{"formula": "LiPt2Al", "sg": "No. 123", "case": "(113) surface plane", "xc": "r2SCAN meta-GGA", "surface energy [J/m²]": 1.48}
{"formula": "Ag3SbO3", "sg": "No. 36", "xc": "r2SCAN+rVV10", "net moment [μB per atom]": 0.00}